## α-pentatantalum trisilicide (space group I4/mcm, #140), r2SCAN structure
r2SCAN meta-GGA results
ρ₀λ product along a (constant mean free path approximation): 17.8 ×10⁻¹⁶ Ω m²
ρλ along the c axis at constant λ: 16.3 ×10⁻¹⁶ Ω m²
ρλ product (constant mean free path, from the direction-averaged conductivity): 17.3 ×10⁻¹⁶ Ω m²